First-principles data

crystalline Zr3Ta on amorphous HfO2 with 2 O/nm² between them was studied in r²SCAN (remark: a learned potential made the glass; this method failed its lab check), where its effective gate work function φ_m,eff equals 3.609 eV.